Simulation summary

Formula	Symmetry	System	Functional	Remark	Result	measured
MnFe3Si4	No. 146	-	r2SCAN + SOC	-	orbital magnetic moment of manganese with spins along c 0.030 μ_B; orbital magnetic moment of iron with spins along c 0.035 μ_B; mL(Mn) with spins along the a direction 0.026 μ_B; mL(Fe) with spins along the a direction 0.029 μ_B	-
La3AgIn	No. 63	-	DFT-r2SCAN	-	principal EFG component Vzz at the Ag site -2.96 ×10²¹ V/m²; ηQ(Ag) 0.46; principal EFG component Vzz at the In site -0.67 ×10²¹ V/m²; ηQ(In) 0.92; In NQCC (absolute value) 12.6 MHz; highest NQR transition frequency for In 1.94 MHz	-
KMnVS3	No. 63	-	r2SCAN shifted to the HSE06 gap	-	α_dir(589 nm) 16 per μm	-
EuIrSi3	No. 107	-	DFT-r2SCAN	-	single-axis rms displacement u_rms (Eu, 0 K) 0.034 angstrom; single-axis rms displacement u_rms (Ir, 0 K) 0.028 angstrom; single-axis rms displacement u_rms (Si, 0 K) 0.051 angstrom	-
NaI2	No. 15	-	r2SCAN+rVV10	-	visible light transmittance of a 10 nm film 80 %	-
ScPtGaSi	No. 36	-	DFT-r2SCAN	-	ηQ(Si) 0.36	-
Zr2Rh4Ir2B	I4/mmm	-	DFT-r2SCAN	-	principal EFG component Vzz at the Rh site -1.99 ×10²¹ V/m²	-
InAl2As3	No. 9	Mn substitutional on In, in the growth limit that most favours this defect	r2SCAN+rVV10 with HSE06 band edges	-	formation energy (charge 0, Fermi level at VBM) 1.28 eV	-
Sc2WO6	No. 136	antisite Sc on the W sublattice, in the growth limit that most favours this defect	r2SCAN with HSE06 band edges	further charges may be stable	formation energy (charge -2, Fermi level at VBM) 7.31 eV; formation energy (charge -3, Fermi level at VBM) 8.24 eV	-
InAlP2 (110) contacted by TiSi	-	-	r2SCAN with HSE06 band edges	this method failed a lab check: a barrier's change between two contacts on one III–V crystal; this method failed a lab check: a barrier's change between two nitrides or other such compounds on Si or Ge	electron injection barrier 1.02 eV; hole injection barrier 1.21 eV	-
Ni3Ir	Pnma	193Ir Mössbauer spectrum	DFT-r2SCAN	-	ΔEQ(Ir) -0.35 mm/s; principal EFG component Vzz at the Ir site -2.25 ×10²¹ V/m²; ηQ(Ir) 0.34	-
AlGaN2 (10-10) contacted by MoN	-	-	DFT-r2SCAN	-	interfacial energy γ 1.05 J m-2	-
Fr3BiF7	Cm	-	DFT-HSE06	-	theoretical minimum vertical gap between the valence and conduction bands 1.47 eV; theoretical Eg^SOC 1.31 eV	-
FeOsO4	I41md	-	r2SCAN+U	-	principal EFG component Vzz at the Os site -6.18 ×10²¹ V/m²; ηQ(Os) 0.36; Os NQCC (absolute value) 128 MHz; highest NQR transition frequency for Os 65.6 MHz	-
C10H14Cl2N4O7P2	C2/c	F on O's site, site 8f at 0.16 0.3 0.78, in equilibrium with the phases into which the crystal would decompose	r2SCAN+rVV10 with HSE06 band edges	further charges may be stable	defect formation energy with EF halfway between the VBM and CBM 1.09 eV	-
body-centered cubic Nb	-	-	optB88-vdW	-	elastic constant C44 8.5 GPa; elastic constant C66 8.5 GPa	C44 28.73 GPa (bcc, single crystal, 300 K)
BaLa2O4	Fd-3m	La on Ba's site, in the growth that favours it most	r2SCAN with HSE06 band edges	further charges may be stable	defect formation energy with EF halfway between the VBM and CBM -0.89 eV	-
Rb2P3	No. 69	electrons	HSE06 + SOC	-	thermoelectric power (TEP) at room temperature with doping of 1e+18 per cubic centimetre -452 μV/K; thermoelectric power (TEP) at room temperature with doping of 1e+19 per cubic centimetre -261 μV/K; thermoelectric power (TEP) at room temperature with doping of 1e+20 per cubic centimetre -121 μV/K; thermoelectric power (TEP) at room temperature with doping of 1e+21 per cubic centimetre -50 μV/K	-
CaAuSi	P63/mmc	-	DFT-r2SCAN	-	principal EFG component Vzz at the Au site 34.2 ×10²¹ V/m²; ηQ(Au) 0.00	-
CdF2 (111) (Fm-3m) on a SiO2 (110) (I-42d) substrate	-	-	r2SCAN+rVV10	-	W_sep 0.49 J m-2; dipole potential step across the interface -0.96 eV	-
gamma′-Cu3Al	-	-	DFT-r2SCAN	-	width of the photon-energy range with hyperbolic dispersion 0.00 eV	-
CdAu2O4	No. 88	197Au Mössbauer spectrum	DFT-r2SCAN	-	ΔEQ(Au) 1.29 mm/s; principal EFG component Vzz at the Au site 10.8 ×10²¹ V/m²; ηQ(Au) 0.89	-
FeVO4	Pnc2	-	r2SCAN + SOC	-	anisotropy constant K 0.16 MJ/m³; magnetic anisotropy energy (MAE) 0.061 meV per magnetic atom	-
Zr2AuGe2	No. 127	-	DFT-r2SCAN	-	principal EFG component Vzz at the Au site -8.29 ×10²¹ V/m²; ηQ(Au) 0.00	-
grossular (Ca3Al2Si3O12)	-	Ca vacancy	DD-RSH-CAM	-	charge-state transition level (-/0) referenced to the VBM 2.33 eV; charge-state transition level (-/0) under the CBM 6.85 eV	-
SrMgAgAu	No. 160	-	DFT-r2SCAN	-	principal EFG component Vzz at the Au site 20.4 ×10²¹ V/m²; ηQ(Au) 0.00	-
Li2IrCl6	No. 58	-	DFT-r2SCAN	-	abs(m_spin) on Ir (SOC) 0.32 μ_B; total spin magnetic moment with spin-orbit coupling 0.63 μB per formula unit	-
Rb2Ce2HfS6	No. 12	-	DFT-HSE06	-	theoretical minimum vertical gap between the valence and conduction bands 2.84 eV	-
AuV2O6	No. 72	-	r2SCAN+U shifted to the HSE06 gap	-	n(589 nm) 1.95	-
CaIrF5	C2/c	193Ir Mössbauer spectrum	DFT-r2SCAN	-	ΔEQ(Ir) -3.81 mm/s; principal EFG component Vzz at the Ir site -22.7 ×10²¹ V/m²; ηQ(Ir) 0.75	-
MgCoFeO4	No. 91	-	r2SCAN+U shifted to the HSE06 gap	-	zero-frequency electronic refractive index 2.16; high-frequency dielectric constant 4.69; n(589 nm) 2.26; static electronic birefringence 0.021; birefringence at 589 nm 0.025; Vd 16	-
cuspidine-type Pr4Ga2O9	-	Mg substitutional on Ga, Wyck. 4e, frac. coords 0.15 0.19 0.62, defect's lowest-energy growth limit	r2SCAN with HSE06 band edges	-	formation energy (charge +2, Fermi level at VBM) 0.62 eV	-